When silver carbonate (#11) is calculated with r2SCAN+D4, the m<sub>e</sub>* is 0.73 m_e.